a-In₂O₃, In atom (bonded to 5 O; 3.98 Å from the defect) at an O vacancy with one H 2.8 Å away (charge -1; as H on metal; the missing O was bonded to 4 In; the metals nearest to the vacant site are In at 1.8 Å, In at 2.1 Å, In at 2.1 Å, In at 2.6 Å and In at 3.7 Å) by HSE06 on r2SCAN geometries (remark: such values missed their lab check, which had only other elements; a learned potential made the glass; it may ionize in a larger cell; metals trap two of the electrons, and in HSE06 such forms are almost never as stable as charge +1) -> quadrupole coupling C_Q of ¹¹⁵In 135 MHz
amorphous mixed oxide of indium, gallium and zinc in the atomic proportions 5:1:3, In atom (bonded to 6 O; 3.64 Å from the defect) at an O vacancy (charge +2; the missing O was bonded to 1 In, 1 Ga and 1 Zn; nearest metals Ga at 1.8 Å, Zn at 2.1 Å, In at 2.4 Å, Zn at 3.3 Å and In at 3.4 Å) by r2SCAN meta-GGA (remark: such values missed their lab check, which had only other elements; a learned potential made the glass) -> quadrupole coupling C_Q of ¹¹⁵In -200 MHz, field-gradient asymmetry η 0.37
amorphous ternary oxide containing indium and gallium in a mole ratio of 1 to 1, In atom (bonded to 5 O; 3.99 Å from the defect) at interstitial H (charge -1; as H on metal; nearest metals Ga at 1.5 Å, In at 2.0 Å, In at 2.8 Å, Ga at 3.1 Å and In at 3.5 Å) by r2SCAN meta-GGA (remark: such values missed their lab check, which had only other elements; a learned potential made the glass; usually not the lowest form at this charge) -> quadrupole coupling C_Q of ¹¹⁵In 158 MHz, field-gradient asymmetry η 0.40
amorphous mixed oxide of indium, gallium and zinc in the atomic proportions 4:1:1, In atom (neighbours O at 2.03, 2.08, 2.09 and 2.10 Å; nearest metal In at 3.13 Å; 2.41 Å from the defect) at an O vacancy (charge +2; the missing O was bonded to 4 In; nearest metals In at 2.2 Å, In at 2.4 Å, In at 2.5 Å, In at 2.7 Å and In at 3.6 Å) by HSE06 on r2SCAN geometries (remark: such values missed their lab check, which had only other elements; a learned potential made the glass) -> quadrupole coupling C_Q of ¹¹⁵In -212 MHz, field-gradient asymmetry η 0.65
InGaZnO₄ in a low-density amorphous state at 5.53 g/cm³, In atom (bonded to 5 O; 3.23 Å from the defect) at two interstitial H from a split H2 (charge 0; as one H on metal and a hydroxyl; the metals nearest to either H are Zn at 1.7 Å, Zn at 1.7 Å, Zn at 2.3 Å, Ga at 2.4 Å and Ga at 2.6 Å) by HSE06 on r2SCAN geometries (remark: such values missed their lab check, which had only other elements; a learned potential made the glass) -> quadrupole coupling C_Q of ¹¹⁵In -195 MHz
amorphous mixed oxide of indium, gallium and zinc in the atomic proportions 3:1:2, In atom (bonded to 6 O; 3.50 Å from the defect) at interstitial H (charge -1; as a hydroxyl; nearest metals Ga at 2.4 Å, Ga at 2.5 Å, In at 2.6 Å, In at 2.7 Å and Zn at 3.2 Å) by LAK on r2SCAN geometries (remark: such values missed their lab check, which had only other elements; a learned potential made the glass; it may ionize in a larger cell; metals trap two of the electrons, and in HSE06 such forms are almost never as stable as charge +1) -> quadrupole coupling C_Q of ¹¹⁵In -285 MHz
amorphous ternary oxide containing indium and gallium in a mole ratio of 1 to 2, In atom (neighbours O at 2.04, 2.12, 2.15 and 2.30 Å; H at 1.81 Å; nearest metal Ga at 3.25 Å; 1.81 Å from the defect) at interstitial H (charge -1; as H on metal; nearest metals In at 1.8 Å, In at 1.9 Å, Ga at 2.6 Å, Ga at 3.0 Å and Ga at 3.1 Å) by LAK on r2SCAN geometries (remark: such values missed their lab check, which had only other elements; a learned potential made the glass; usually not the lowest form at this charge; includes a lasting rearrangement of the glass) -> quadrupole coupling C_Q of ¹¹⁵In -302 MHz, field-gradient asymmetry η 0.51
amorphous ternary oxide containing indium and zinc in a mole ratio of 2 to 1, In atom (bonded to 6 O; 3.68 Å from the defect) at an O vacancy (charge +2; the missing O was bonded to 4 In; nearest metals In at 2.3 Å, In at 2.4 Å, In at 2.5 Å, In at 2.8 Å and Zn at 3.4 Å) by r2SCAN meta-GGA (remark: such values missed their lab check, which had only other elements; a learned potential made the glass) -> quadrupole coupling C_Q of ¹¹⁵In -265 MHz, field-gradient asymmetry η 0.74
amorphous mixed oxide of indium, gallium and zinc in the atomic proportions 5:1:6, In atom (bonded to 5 O; 2.97 Å from the defect) at an O vacancy holding one H (charge -1; as H on metal; the missing O was bonded to 3 In and 1 Ga; nearest metals In at 2.2 Å, In at 2.6 Å, Ga at 2.7 Å, In at 2.8 Å and In at 3.3 Å) by HSE06 on r2SCAN geometries (remark: such values missed their lab check, which had only other elements; a learned potential made the glass; it may ionize in a larger cell; metals trap two of the electrons, and in HSE06 such forms are almost never as stable as charge +1) -> quadrupole coupling C_Q of ¹¹⁵In -237 MHz
amorphous ternary oxide containing indium and gallium in a mole ratio of 3 to 1, In atom (bonded to 6 O at 2.12 to 2.19 Å), defect-free, melt-quenched sample 8 by HSE06 on r2SCAN geometries (remark: such values missed their lab check, which had only other elements; a learned potential made the glass; the sign means little, as η is near 1) -> quadrupole coupling C_Q of ¹¹⁵In 90 MHz
amorphous In-Ga-Zn oxide (In:Ga:Zn = 3:2:1), In atom (neighbours O at 2.11, 2.16, 2.17, 2.23, 2.39 and 2.41 Å; nearest metal Ga at 3.06 Å; 3.08 Å from the defect) at interstitial H (charge +1; as a hydroxyl; nearest metals Ga at 2.5 Å, In at 2.6 Å, In at 2.8 Å, In at 3.1 Å and In at 3.3 Å) by HSE06 on r2SCAN geometries (remark: such values missed their lab check, which had only other elements; a learned potential made the glass) -> quadrupole coupling C_Q of ¹¹⁵In 313 MHz, field-gradient asymmetry η 0.55
amorphous mixed oxide of indium, gallium and zinc in the atomic proportions 3:1:1, In atom (bonded to 5 O; 3.70 Å from the defect) at an O vacancy holding one H (charge +1; as H on metal; the missing O was bonded to 2 In and 2 Zn; nearest metals Zn at 1.9 Å, Zn at 1.9 Å, In at 2.1 Å, In at 2.5 Å and Zn at 3.7 Å) by HSE06 on r2SCAN geometries (remark: such values missed their lab check, which had only other elements; a learned potential made the glass) -> quadrupole coupling C_Q of ¹¹⁵In 138 MHz
amorphous mixed oxide of indium, gallium and zinc in the atomic proportions 10:1:1, In atom (bonded to 5 O at 2.10 to 2.21 Å) (the higher in coupling of 2 such), defect-free, melt-quenched sample 7 by HSE06 on r2SCAN geometries (remark: such values missed their lab check, which had only other elements; a learned potential made the glass) -> quadrupole coupling C_Q of ¹¹⁵In 282 MHz
amorphous In-Ga oxide (In:Ga = 2:1), In atom (bonded to 5 O; 3.82 Å from the defect) at an O vacancy holding one H (charge -1; as H on metal; the missing O was bonded to 2 In and 1 Ga; nearest metals In at 1.9 Å, In at 2.0 Å, Ga at 2.8 Å, In at 3.4 Å and In at 3.4 Å) by HSE06 on r2SCAN geometries (remark: such values missed their lab check, which had only other elements; a learned potential made the glass; it may ionize in a larger cell; metals trap two of the electrons, and in HSE06 such forms are almost never as stable as charge +1; includes a lasting rearrangement of the glass; the sign means little, as η is near 1) -> quadrupole coupling C_Q of ¹¹⁵In -249 MHz
amorphous ternary oxide containing indium and zinc in a mole ratio of 1 to 3, In atom (bonded to 6 O; 3.94 Å from the defect) at an O vacancy (charge +2; the missing O was bonded to 1 In and 4 Zn; nearest metals Zn at 2.0 Å, Zn at 2.1 Å, Zn at 2.3 Å, In at 2.4 Å and Zn at 3.0 Å) by LAK on r2SCAN geometries (remark: such values missed their lab check, which had only other elements; a learned potential made the glass; includes a lasting rearrangement of the glass) -> quadrupole coupling C_Q of ¹¹⁵In 98 MHz
amorphous mixed oxide of indium, gallium and zinc in the atomic proportions 2:3:1, In atom (bonded to 5 O and 2 H; to 6 O without the defect; 2.10 Å from the defect) at an O vacancy holding two H (charge 0; as two H on metals; the missing O was bonded to 1 In and 2 Ga; nearest metals Ga at 1.8 Å, In at 2.2 Å, Ga at 2.4 Å, Ga at 3.4 Å and Ga at 3.8 Å) by r2SCAN meta-GGA (remark: such values missed their lab check, which had only other elements; a learned potential made the glass) -> quadrupole coupling C_Q of ¹¹⁵In 175 MHz, field-gradient asymmetry η 0.43
amorphous ternary oxide containing indium and zinc in a mole ratio of 5 to 1, In atom (bonded to 6 O at 2.14 to 2.29 Å), defect-free, melt-quenched sample 7 by r2SCAN meta-GGA (remark: such values missed their lab check, which had only other elements; a learned potential made the glass) -> quadrupole coupling C_Q of ¹¹⁵In 152 MHz, field-gradient asymmetry η 0.81
amorphous In-Ga-Zn oxide (In:Ga:Zn = 2:1:3), In atom (bonded to 5 O at 2.11 to 2.32 Å), defect-free, quenched sample 6 by HSE06 on r2SCAN geometries (remark: such values missed their lab check, which had only other elements; a learned potential made the glass) -> quadrupole coupling C_Q of ¹¹⁵In 209 MHz
amorphous mixed oxide of indium, gallium and zinc in the atomic proportions 2:1:1, In atom (bonded to 7 O; 3.69 Å from the defect) at an O vacancy holding one H (charge +1; as H on metal; the missing O was bonded to 1 In and 2 Ga; nearest metals Ga at 1.7 Å, Ga at 2.2 Å, In at 2.3 Å, In at 3.0 Å and Zn at 3.4 Å) by r2SCAN meta-GGA (remark: such values missed their lab check, which had only other elements; a learned potential made the glass; the sign means little, as η is near 1) -> quadrupole coupling C_Q of ¹¹⁵In -252 MHz, field-gradient asymmetry η 0.92
amorphous mixed oxide of indium, gallium and zinc in the atomic proportions 1:2:1, In atom (bonded to 6 O; 3.96 Å from the defect) at interstitial H (charge +1; as a hydroxyl; nearest metals Ga at 2.5 Å, Zn at 2.5 Å, Zn at 2.6 Å, In at 2.8 Å and Ga at 3.0 Å) by r2SCAN meta-GGA (remark: such values missed their lab check, which had only other elements; a learned potential made the glass) -> quadrupole coupling C_Q of ¹¹⁵In 184 MHz, field-gradient asymmetry η 0.85
amorphous In-Zn oxide (In:Zn = 1:2), In atom (bonded to 4 O; to 5 O without the defect; 2.44 Å from the defect) at an O vacancy (charge +2; the missing O was bonded to 1 In and 3 Zn; nearest metals Zn at 2.3 Å, In at 2.4 Å, Zn at 2.8 Å, Zn at 2.9 Å and Zn at 3.0 Å) by LAK on r2SCAN geometries (remark: such values missed their lab check, which had only other elements; a learned potential made the glass) -> quadrupole coupling C_Q of ¹¹⁵In 172 MHz